[PBEsol ΔSCF on r2SCAN+rVV10 geometries] bare Mo(110), surface Mo atom (bonded to 2 H and 10 Mo; 0.1 Å above the adsorbate-free surface's top heavy atom) beside intact adsorbed H2, coverage 0.89 per nm² (remark: at best metastable, as a reacted form is lower): BE(Mo 3d5/2) relative to the Fermi edge with single-line experimental calibration = 227.55 eV, Mo 3d5/2 chemical shift referenced to the substrate's own Mo 3d5/2 line = -0.34 eV